Simulation summary

Formula; Symmetry; System; Theory; Remark; Result
MnCo2Ge; Fm-3m; -1.6% biaxial strain in the (001) plane; r²SCAN; -; volume 11 Å³/atom
ordered W0.5Mo0.5O3; R3m; under biaxial strain of -1.5% in the (0001) plane, other dimensions fixed; r²SCAN; -; calculated E_g^dir 2.145 eV
C12H30I4N2; C2/m; at 3 GPa; HSE06; -; calculated energy band gap 2.7 eV
SrCoHgGa2; P4/mmm; -; r²SCAN; -; mean density of states in a window of roughly ±0.2 eV centred on E_F 0.593 states/eV per atom
CaMnCl6; R-3; -; SCAN+rVV10; -; volume 23 Å³/atom
W3ZrS6Te2; Imm2; -; r2SCAN+D3(BJ); -; ΔH_f -0.9 eV atom⁻¹
FeCo4Pt6Mn; Pmm2; -; HSEsol; -; magnetic moment per atom 1.5 μB per atom
CaCu2Ga; R-3m; -; r²SCAN; -; "C13 17.73 GPa; C33 90.03 GPa; C44 15.49 GPa; Poisson's ratio (Hill) 0.277; v_L (polycrystal) 4.553 km s⁻¹; shear sound speed (polycrystalline) 2.528 km s⁻¹"
Sc2Au2Cd3; R-3m; -; r²SCAN; -; mean density of states in a window of roughly ±0.2 eV centred on E_F 0.425 states/eV per atom
KHCl2; I4/mcm; -; mBJ; doubtful; hole effective mass (harmonic mean over directions) 1.871 mₑ
C8O4Se2; Pca21; -; LDA; -; conduction-band effective mass 2.95 mₑ
NpH3; P-3m1; +1.2% equibiaxial strain in (0001); MACE-MPA-0 (machine-learned potential); doubtful; "total energy per atom referenced to zero strain 2.029 meV per atom; average in-plane normal stress (+ tensile, − compressive) 2.674 GPa"
C6H4ClNO; P21; at 0.5 GPa; r2SCAN+D4; -; calculated E_g^dir 1.134 eV
MgInCl5; Immm; -; SevenNet-l3i5 (machine-learned potential); -; K_0 27 GPa
CuSnSb2; I-42d; -1.5% equibiaxial strain in (001); SevenNet-l3i5 (machine-learned potential); -; "total energy per atom referenced to zero strain 1.611 meV per atom; average in-plane normal stress (+ tensile, − compressive) -0.583 GPa"
Cr8Co; I4/mmm; +4.5% equibiaxial strain in (001); MS0; -; magnetic moment per atom 0.3 μB per atom